Computed values

compound & symmetry & functional & orientationally averaged effective hole mass (harmonic average) [m_e] \\
\hline
SSeW & #160 & RPBE & 0.699 \\